First-principles data

When a Ga atom (bonded to 4 O; 3.26 Å from the defect) at interstitial H (charge -1; as H on metal; nearest metals Ga at 1.6 Å, Ga at 2.5 Å, Ga at 3.0 Å, Ga at 3.2 Å and Ga at 3.3 Å) in Ga2O3 with an amorphous structure is calculated with r²SCAN (remark: such values missed their lab check; a learned potential made the glass; usually not the lowest form at this charge; includes a lasting rearrangement of the glass), the ⁷¹Ga NMR quadrupolar coupling parameter C_Q is 5.7 MHz and the electric-field-gradient (EFG) asymmetry η is 0.52.

We ran r²SCAN+rVV10 on cluster of 2 Nb atoms on freestanding single-layer MoS2 with one S vacancy per 16 top-layer S sites (remark: this method missed its lab check; reactions weren't searched for, so a lower one may exist) and found that its relative energy of the surface-bond-cleaving geometry versus the lowest-lying intact geometry is -1.80 eV.

When Ga on Si's site next to interstitial O in zinc-blende SiGe (F-43m) (an ordered alloy, charge -1, Cs symmetry, local vibrational mode: the highest of 3, mainly a stretch of Si-O) is calculated with r²SCAN, the harmonic wavenumber shift Δν on substituting ¹⁸O for ¹⁶O at the defect's oxygen site is -43.3 cm⁻¹ and the ²⁸Si→³⁰Si isotope shift of the harmonic frequency for one Si atom 1.61 Å from the defect's O is -7.6 cm⁻¹.

We ran rev-vdW-DF2 on the band of the bend of CH bonded to two C and Ru (mixed with the C-C stretch of CH bonded to two C and Ru; the 3rd highest in wavenumber of 6 such; 2 modes per cell) at the reacting site after the step RuCp2 → Ru(C5H5)* + C5H5* on bare Ir(111) surface (1.0 nm² per periodic cell) (remark: such values missed their lab check in r2SCAN+rVV10; the product may have lower forms) and found that its mean harmonic wavenumber weighted by IR intensity is 1045 cm⁻¹.

When Zr on Zn's site in MgZn7Se8 (F-43m) (an ordered alloy, on the 4b site with 4 Se neighbours at a mean 2.47 Å) is calculated with r²SCAN with HSE06 band edges (remark: less sure for a partly filled d or f shell; the host's gap may be too narrow), the double donor level (2+/+) above E_v is 1.43 eV, the double donor level (2+/+) below E_c is 1.06 eV, the donor level (+/0) above E_v is 2.20 eV and the donor ionization energy (+/0) is 0.29 eV.

We ran r²SCAN ΔSCF on r²SCAN+rVV10 geometries on a C atom (in C9H15Pt; bonded to H, 2 C and Pt; one of 3 alike) of the adsorbed product of the step Pt(MeCp)Me3 → C9H15Pt* + H* (Pt(MeCp)Me3 dissociates at a C-H bond of the ring's methyl) on Pt(111) surface with a 1/4 ML (2×2) oxygen overlayer in fcc hollow sites (0.94 nm⁻² coverage) (remark: not checked against measurements; the program warned about the relaxation's electronic state; the product may have lower forms) and found that its core-level C 1s binding-energy shift (relative to C bonded to H, 2 C and Pt in gaseous Pt(MeCp)Me3, C-C 1.43 Å, C-Pt 2.33 Å, after adding the adsorbate-free surface's work function) is 0.15 eV, its initial-state part of the C 1s shift (relative to C bonded to H, 2 C and Pt in gaseous Pt(MeCp)Me3, C-C 1.43 Å, C-Pt 2.33 Å, after adding the adsorbate-free surface's work function) is 2.15 eV and its final-state (screening) part of the C 1s shift (relative to C bonded to H, 2 C and Pt in gaseous Pt(MeCp)Me3, C-C 1.43 Å, C-Pt 2.33 Å, after adding the adsorbate-free surface's work function) is -2.00 eV.

We ran HSE06 on r²SCAN+rVV10 geometries on perovskite SrHfO3 with 1 La and 1 Li both substituting for Sr per 8 formula units (cell relaxed to zero stress, most favorable configuration found, in space group Pm) (remark: not checked against measurements) and found that its calculated band gap is 5.9 eV.

We ran r²SCAN+rVV10 on Al-doped m-ZrO2 (P21/c), 12.5 cat% Al, with 3.12% compensating O vacancies (polar-phase (111) in-plane lattice, ε_∥ = +2%, this phase in its lowest-energy epitaxial orientation, single quasirandom Zr28Al4O62 supercell) (remark: not checked against measurements; the polar phase is strongly distorted) and found that its energy relative to the polar orthorhombic Pca2_1 film is 15.6 meV per formula unit.

When a C atom (in a molecule with no bond to the surface; bonded to 3 H and C) of intact adsorbed RuCpEt(CO)2 on SiO2(101) (α-cristobalite, single SiOH: 4.9 nm⁻²) (0.61 nm⁻² coverage) is calculated with r²SCAN+rVV10, the shortest C-H bond distance is 1.09 Å, the length of the longest carbon–hydrogen bond is 1.10 Å, the length of the C–C bond is 1.52 Å and the z − z(top heavy atom of the adsorbate-free surface) is 5.6 Å.

When the reaction O-H* + SiH3Me → O-SiH2Me* + H2 (first ligand exchange) on hydroxylated Al2O3(0001) of the α phase, with 15.3 bridging OH groups per nm² (A_cell = 1.37 nm²) is calculated with rev-vdW-DF2//r²SCAN+rVV10 (remark: r2SCAN+rVV10 missed its lab check on barriers; a higher saddle may lie on the way), the activation energy, taken as the largest minimum-to-saddle rise is 1.25 eV, the transition state energy E_TS referenced to the non-interacting reactants is 0.90 eV, the barrier of the reverse reaction (largest minimum-to-saddle energy rise) is 1.74 eV and the overall E_a (max. rise from any state to a later state, incl. desorption) is 1.25 eV.

We ran PBEsol ΔSCF on r²SCAN+rVV10 geometries on a surface Ti atom (bonded to 5 N, and to Cl of the adsorbate; 0.1 Å above the adsorbate-free surface's top heavy atom) beside the adsorbed product of the step ZrCl4 → ZrCl3* + Cl* on clean (100) surface of TiN (0.86 nm⁻² coverage) (remark: its lab check passed, but had no case like this; its calibration, in a metal, may not carry over; the product may have lower forms) and found that its Ti 2p3/2 core-level binding energy relative to E_F (calibrated against one experimental peak) is 455.21 eV.

When an N atom (bonded to 4 Ga at 1.93 to 1.97 Å; 3.9 Å from the defect's centre; 1.4 Å into the GaN from the interface at the Ga face (0001) of GaN) at an O vacancy with added 2 F (charge 0; 0.9 Å into the amorphous SiO2 from the interface at the Ga face (0001) of GaN) in a stack of SiO2 on polar GaN surfaces is calculated with HSE06 ΔSCF (remark: atoms' shifts narrowly missed their lab check; one small model of the interface), the defect-induced shift in the N 1s binding energy of the same atom is -0.31 eV.